First-principles data

Q: What does vdW-DF3-opt1 give for Zr4Rh4Bi3Sb [P-43m]?
A: The calculated band gap is 1.1 eV.

Task: estimate the DFT (r2SCAN) result for CuHf2As3 [P-4m2].
Answer: lattice constant a 3.674 Å, lattice constant c 8.003 Å, density 9.921 g/cm³ and mean distance to the nearest neighbour 2.676 Å

Task: estimate the DFT (r2SCAN) result for Zn5Pb [R32].
Answer: bulk modulus 58 GPa

Q: What does PBE0-1/3 give for Cd3ZnTe4 [Amm2] (+3% strain along [100], no Poisson relaxation)?
A: The lowest optical phonon at the zone centre (negative if imaginary) is 34.37 cm⁻¹.

Q: What does PBEsol+DMFT give for Na2MnSnS4 [I-4]?
A: The largest lasting moment of a d shell in the paramagnet is 4.707 μB and the largest instantaneous moment of a d shell is 4.739 μB.

Q: What does DFT (PBEsol) give for Sr2PtPd3 [R-3m]?
A: The elastic constant C33 is 185.4 GPa, the elastic constant C44 is 40.41 GPa, the Drude plasma energy (mean over directions) is 3.560 eV, the Drude plasma energy (in the basal plane) is 3.237 eV, the Drude plasma energy (along c) is 4.130 eV and the resistivity times mean free path, ρλ (mean over directions) is 17.16 10⁻¹⁶ Ω m².

Task: estimate the DFT (PBEsol) result for Cd5SnS4Se2 [P-3m1] (at the lattice parameters of Pb5SnS4Se2) (remark: without LO-TO splitting).
Answer: top optical phonon 178 cm⁻¹

Q: What does hybrid DFT (HSE06) give for Cd2Sn2As2BiSb [C2] (under 1 GPa) (remark: doubtful: the gap is so narrow that the bands may be crossed or inverted)?
A: The calculated band gap is 0.1 eV.

Q: What does DFT (r2SCAN) give for AuCu [Pm-3m]?
A: The density of states within about 0.2 eV of the Fermi level is 0.274 states/eV per atom and the mean Fermi velocity is 13.03 10⁵ m/s.

Q: What does PET-OMAD-S (machine-learned potential) give for V3NbRu2 [P4/mmm] (remark: without LO-TO splitting)?
A: The top optical phonon is 300 cm⁻¹.

Task: estimate the DFT (PBEsol) result for CdRuF6 [R-3].
Answer: net moment 0.2 μB per atom

Q: What does AM05 give for zirconium monotelluride [P-6m2]?
A: The lowest optical phonon at the zone centre (negative if imaginary) is 208.1 cm⁻¹.